First-principles data

Formula  Case  Method  Remark  ΔBE(Si 2p3/2) vs. Si bonded to 3 Cl and Si in Si2Cl6(g) [eV]  Si 2p3/2 BE shift due to initial-state effects (ref. Si bound to 3 Cl and Si in Si2Cl6 vapour) [eV]  Si 2p3/2 final-state shift vs. Si with 3 Cl and one Si as nearest neighbors in Si2Cl6 vapor [eV]
clean monoclinic ZrO2(-111) surface  Si atom (in Cl3Si; bonded to 3 Cl, and to Zr of the surface) of the adsorbed product of the step SiCl3* → SiCl2* + Cl* (earlier: Si2Cl6 dissociates at its bond to SiCl3; SiCl3 = trichlorosilyl), θ = 0.75 nm⁻²  r2SCAN ΔSCF on r2SCAN+rVV10 geometries  not checked against measurements; the product may have lower forms  -2.79  -1.71  -1.08